Computed values

thermal ALD of Ir on Ir(111) from Ir(MeCp)(cod), then CH3CH2OH, doses: 10 Pa for 2 s then 100 Pa for 10 s, with 5 s purges, cod: 1,5-cyclooctadiene / a mean-field microkinetic model on RPBE//rev-vdW-DF2 (worse than guessing on published processes) (remark: this model missed its lab check; the model has no sink for the precursor's carbon, so any that stays limits growth; no growth of Ir; that may be false, as this functional puts deposition too far uphill) / net Ir growth per cycle (100 °C) 0.00 atoms/nm² / net Ir growth per cycle (200 °C) 0.00 atoms/nm² / net Ir growth per cycle (300 °C) 0.00 atoms/nm² / net Ir growth per cycle (400 °C) 0.00 atoms/nm²